Calculated properties

Task: estimate the r2SCAN+rVV10 result for the etch step (*O)SiF3 + MeOH(g) → *OH + SiF3(OCH3)(g) (MeOH breaking the last Si-O back bond; once the site has reacted with 2 HF) on (101) surface of α-cristobalite SiO2 with a single-silanol density of 4.9 nm⁻² (simulation cell of 1.63 nm²) (remark: this method missed its lab check on barriers; a higher saddle may lie on the way; the saddle covers only a later part of the step; the saddle covers only part of the step).
Answer: transition-state energy relative to the adsorbed products 0.85 eV

Task: estimate the optB88-vdW//rev-vdW-DF2 result for the reaction HCOOH* + O* → HCOO* + OH* on Mo(110) (remark: the same calculation in rev-vdW-DF2 missed its lab check).
Answer: Ea relative to separately adsorbed reactants 0.32 eV